{"compound": "C20H16Br4FeS8Se8", "space_group": "P-1", "system": "-1.6% biaxial strain in the (010) plane", "method": "r2SCAN+D3(BJ)", "longest Fe–neighbour distance in the first coordination sphere [angstrom]": 2.380, "ε⊥ (normal to the (010) plane) [%]": 1.769}
{"compound": "BiCo3CuIn", "space_group": "No. 156", "method": "r2SCAN meta-GGA", "mean density of states in a window of roughly ±0.2 eV centred on EF [states/eV per atom]": 0.728, "spin polarisation near the Fermi level [%]": -42.29, "max. atomic spin moment ms [Bohr magnetons]": 1.137}